DFT results

Formula & Case & Functional & Remark & Shortest Mo–Mo bond [Å] & Maximum Mo–Mo bond length [Å] & Substrate–adsorbate bond distance d(Mo–Cl) [Å] & Substrate–adsorbate bond distance d(Mo–W) [Å] \\
\hline
bare Mo(110) & surface Mo atom (bonded to 10 Mo, and to Cl and W of the adsorbate; 0.1 Å above the adsorbate-free surface's top heavy atom) beside the adsorbed product of the step WCl5 → WCl4* + Cl*, coverage 0.89 per nm² & r²SCAN+rVV10 & the product may have lower forms & 2.62 & 3.18 & 2.53 & 3.16 \\